First-principles data

We ran SevenNet-l3i5 (machine-learned potential) on AlBaPd2 [Pmmn, #59] and found that its formation energy per atom is -0.73 eV/atom.